Simulation summary

* Sc4CSeS2 (No. 2): HSE06 calculated bandgap energy 0.00 eV